{"formula": "baddeleyite-type hafnium(IV) oxide", "case": "W incorporated on the Hf sublattice (W_Hf), charge -1, spin 3/2, about C1 symmetry, nucleus: Hf with 7 O at 2.04 to 2.24 Å, 3.15 Å from the atom with the most spin", "xc": "DD-PBE0 on HSE06 geometries", "remark": "hardly checked against measurements for such a metal; the isotropic part lacks core polarization", "isotropic hyperfine coupling constant of ¹⁷⁷Hf [MHz]": 7.58, "dipolar ¹⁷⁷Hf hyperfine coupling constant T (A∥ = a_iso + 2T) [MHz]": 0.17}